Simulation summary

[TASK] hexagonal SrNiO3 (space group P63/mmc), at 6 GPa: hole mass (harmonic mean over directions) = 3.528 m_e
[DFT-LDA] K2Ca2SbBi (space group P4mm): hole mass (harmonic mean over directions) = 2.458 m_e, shear modulus (Hill average) = 9.71 GPa, Young's modulus (Hill average) = 25.31 GPa, elastic constant C11 = 39.66 GPa, elastic constant C12 = 6.46 GPa
[r2SCAN meta-GGA] Ir1 O8 Ti2 W1 (space group Cmm2), at 15 GPa: density of states within about 0.4 eV of the Fermi level = 0.203 states/eV per atom
[BEEF-vdW] As4 B2 Ga3 Sb1 (space group Cm), at the lattice parameters of In₃B₂As₄Sb: calculated band gap = 0.0 eV
[r2SCAN+rVV10] TiZrVTe6 (space group Cm), +0.8% biaxial strain in the (001) plane: magnetic moment = 0.2 μB/atom
[r2SCAN meta-GGA] Al2 N1 P1 (space group R3m), at 4 GPa: volume = 15 Å³/atom
[MEAM (force field)] Al3 Fe5 (space group Cmmm), +1.5% strain applied along the [001] axis: volume = 12 Å³/atom
[optPBE-vdW] Cu1 Fe1 Ga2 Ir2 Ti2 (space group P4̄m2), P4̄m2-ordered, unlike-pair fraction 100% (remark: doubtful): largest spin moment on one atom = 0.000 μB
[DFT (PBEsol)] Ba1 Cu1 P1 S4 (space group I4̄), +3% biaxial strain parallel to (001): volume = 25 Å³/atom
[r2SCAN meta-GGA] Ga7P5Sb2 (space group R3m): formation energy = -0.4 eV/atom
[rVV10] C₁₈H₄I₄N₄S₄ (space group P1̄), at 4 GPa: volume = 13 Å³/atom
[HSE06 hybrid DFT] cubic Laves phase NpIr₂: density of states within about 0.2 eV of the Fermi level = 0.664 states/eV per atom, spin polarisation near the Fermi level = 46.94 %, largest spin moment on one atom = 3.752 μB [expt.: ordered moment = 0.6 μB (cubic Laves phase (MgCu2 type), for Np, neutron diffraction or Mössbauer)]
[r2SCAN meta-GGA] InAlO3 (space group R3c), -1% biaxial strain in the (0001) plane: lattice constant a = 5.090 Å, lattice constant c = 13.43 Å, density = 6.277 g/cm³, mean distance to the nearest neighbour = 1.919 Å, shortest distance from In to its first shell of neighbours = 2.091 Å, longest distance from In to its first shell of neighbours = 2.266 Å
[MACE-MPA-0 (machine-learned potential)] Ni1 Pd3 Rh1 (space group Cm): volume = 14 Å³/atom
[DFT (PBEsol)] In3Au2P5 (space group P4/mmm) (remark: doubtful): refractive index at 589 nm = 2.583, extinction coefficient at 193 nm = 2.237
[MS-PBEl] Co1 Ni2 Pd1 Si8 (space group R3̄m), at 6 GPa: density of states within about 0.4 eV of the Fermi level = 0.212 states/eV per atom